Computed values

Formula, Symmetry, Case, Theory, Remark, Result
"Ir(111), with a quarter layer of O in fcc hollows (2×2)", -, "surface Ir atom (bonded to 9 Ir, and to C of the adsorbate; 1.1 Å below the adsorbate-free surface's top heavy atom; one of 2 alike) beside intact adsorbed MgCp2, coverage 0.98 per nm²", r2SCAN on r2SCAN+rVV10 geometries, "partly dissociated, with a bond stretched by over 18%", "ground-state q_Bader(Ir) 0.01 e; Bader charge on core-ionised Ir, counting the hole's positive charge -0.14 e"
indium gallium zinc oxide, R3m, "F-on-O substitution (F_O), ordered cell, site: O (nearest neighbors 1 Ga, 3 Zn), charge state: +1, defect conc.: 1e20 cm^-3, carrier scattering excluded, directional avg.", HSE06 (partly with r2SCAN force constants) + T-matrix and Boltzmann transport, "the same calculation in r2SCAN missed its lab check on dopants that give free carriers; the defect's scattering is probably a little low; the real, disordered material conducts heat much less well", "κ_L (300 K, defect IFC perturbation only) 22.0 W/(m K)"
W2B, I4/mcm, -, optB88-vdW//rev-vdW-DF2, not checked against measurements, heat of formation at 298 K from harmonic phonons -0.230 eV per atom
gas-phase dissociative electron attachment e⁻ + SnH2(NHMe2) → SnH2⁻ + HNMe2, -, -, CCSD(T)//ωB97X-D3(BJ), not checked against measurements, thermodynamic threshold energy at 0 K -0.10 eV
Mo(C6H6) adsorbed on CN-precovered Mo(110) with 4.5 CN per nm², -, slab cell with a surface area of 1.12 nm², rev-vdW-DF2, "the layer rearranges into a higher form than its reference, and a lower one may exist", minimum Mo(ads)-Mo(surf) bond distance 2.67 Å; largest Mo-C bond length inside the adsorbate 2.38 Å; longest C–C bond in the adsorbed species 1.43 Å
a-SiO2 with a surface OH coverage of 4.1 per nm², -, "reaction O-H* + RuCp2 → O-Ru(C5H5)* + CpH (RuCp2 = bis(cyclopentadienyl)ruthenium) at a full inhibitor layer of (dimethylamino)trimethylsilane (bound by SiMe3(NMe2) + H* → SiC3H9* + C2H7N; 2.8 per nm²), in-plane cell area 1.45 nm²", HSE06-D3(BJ)//r2SCAN+rVV10, not checked against measurements; one patch of a glass that a learned potential made; the slab has a lower form, "energy of the transition state with respect to the separated reactants 3.65 eV; ΔE‡ (from the adsorbed state) 4.22 eV; shift of the transition-state energy by the inhibitor, inhibited less uninhibited surface, each at its best site 2.88 eV; reaction energy to the adsorbed products, relative to the separated reactants 2.84 eV; ΔE, separated reactants → separated products 2.33 eV"
Al2O3 on (0001)-oriented GaN, -, N atom (bonded to 1 H at 1.01 Å and 3 Ga at 1.96 to 1.97 Å; bonded to the added H; 1.3 Å into the GaN from the interface at the N face (000-1) of GaN) at interstitial H (charge +1; 2.3 Å into the GaN from the interface at the N face (000-1) of GaN) in a stack, PBEsol ΔSCF on HSE06 geometries, atoms' shifts narrowly missed their lab check; one small model of the interface; the glass has partly ordered, N 1s chemical shift relative to the same atom in the absence of the defect 1.03 eV; N 1s initial-state shift referenced to the same atom without the defect 0.66 eV; contribution of final-state screening to the nitrogen 1s XPS shift compared with the same atom without the defect 0.37 eV
gas-phase oxygen transfer Ir(EtCp) + N2O → IrO(EtCp) + N2, -, -, PBE0-D3(BJ)//ωB97X-D3(BJ), the same calculation in ωB97M-V missed its lab check on transition metals' reaction enthalpies; strong spin-orbit coupling is left out, heat of reaction ΔH at 298 K -448.7 kJ/mol
the gas-phase reaction SiCl3CH3 → CH3 + SiCl3, -, -, optB88-vdW//PBE0-D3(BJ), not checked against measurements, ΔH_rxn at 298 K 364.6 kJ/mol
reaction Ru(C6H6)(tmm)(g) + 4 O2(g) → Ru(s) + C6H6(g) + 4 CO2(g) + 3 H2(g), -, tmm: trimethylenemethane, CCSD(T) with measured sublimation enthalpies, -, "change in enthalpy on reaction, ΔH, at 298 K -18.43 eV"
"TiO2 in the rutile structure with Ti partially replaced by Ga and Ta (1 and 1, respectively, in 16 formula units)", -, "lowest arrangement found, stress-free, space group Fmmm, the ideal rutile cell's axes a ≤ b, single domain at 0 K and fixed strain", GGA-PBEsol, the same calculation in r2SCAN+rVV10 missed its lab check; a very soft mode makes the permittivity uncertain along one axis; functionals disagree over twofold along one direction; its symmetry isn't settled; undoped rutile TiO2 comes out much too soft, min. principal dielectric constant (static) 700; middle eigenvalue of ε_static 1950; lower bound on the highest principal static permittivity 1700
CH2CHC on Si-terminated h-MoSi2(10-11), -, -, r2SCAN+rVV10//rev-vdW-DF2, the same calculation in rev-vdW-DF2 missed its lab check, reaction energy of formation from gaseous CH4 and gaseous H2 3.31 eV
silicon, Fd-3m, "interstitial Fe at the (111) extrinsic stacking fault, net charge 0 e", HSE06 on r2SCAN geometries (VASP), not checked against measurements, "ΔE_seg (most stable site in or adjacent to the fault, < 0 if bound) 0.110 eV"
amorphous AlOF (a-AlOF), -, "ligand transfer F* + TiCl4 → Cl* + TiFCl3, which hands Cl to a top Al atom (originally bonded to 4 F and 2 O), 1.39 nm² slab cell", rev-vdW-DF2//r2SCAN+rVV10, r2SCAN+rVV10 missed its lab check on barriers; a higher saddle may lie on the way; a lower path may exist; one site of one small amorphous model; the barrier may be largely the molecule's release from another site; the product has a lower form; the starting site has a lower form, "overall barrier height with desorption, max(E_j − E_i) for state j after state i 2.32 eV"
"hydroxylated m-ZrO2(-111), bridging OH coverage 4.5 nm⁻²", -, "reaction Zr(NMe2)4 → Zr(NMe2)3* + NMe2* (Zr(NMe2)4 = tetrakis(dimethylamido)zirconium) at a full inhibitor layer of (dimethylamino)trimethylsilane (bound by SiMe3(NMe2) + H* → SiC3H9* + C2H7N; 3.0 per nm²), less one molecule per cell,, A = 1.33 nm², P = 10 Pa", transition-state theory on r2SCAN+rVV10, "not checked against measurements; from a constrained structure, not a true saddle; other bonds change too; with estimated vibrations", log10 of the prefactor of the reaction from the adsorbed state in s⁻¹ at 250 °C 11.0; log10[k(250 °C)/s⁻¹] for the adsorbed precursor state reacting 2.3
cubic In2O3 (space group Ia-3) in which Ti replaces 3.12% of the In atoms (9.5×10²⁰ cm⁻³), -, "ordered neutral dopants, site CN = 6 (O neighbors), undoped-host lattice (r2SCAN), site sym. 2, w/o SOC", TASK on r2SCAN geometries, "not checked against measurements; another form is close in energy, and other methods may prefer it", electron Fermi energy referenced to the conduction band edge 1.066 eV